{"formula": "AgMgInSe3", "sg": "Cm", "xc": "r2SCAN+rVV10", "lattice thermal conductivity along a at 300 K by the Boltzmann equation in r2SCAN [W/(m K)]": 1.05, "lattice thermal conductivity along b at 300 K by the Boltzmann equation in r2SCAN [W/(m K)]": 1.50, "lattice thermal conductivity along c at 300 K by the Boltzmann equation in r2SCAN [W/(m K)]": 0.95, "free path beyond which half of the heat is carried at 300 K by the Boltzmann equation in r2SCAN [nm]": 14.5, "mean lattice thermal conductivity with one isotope of each element at 300 K by the Boltzmann equation in r2SCAN [W/(m K)]": 1.18, "share of the heat-carrying phonons' scattering that is by four-phonon collisions at 300 K by the Boltzmann equation in r2SCAN [%]": 38.0}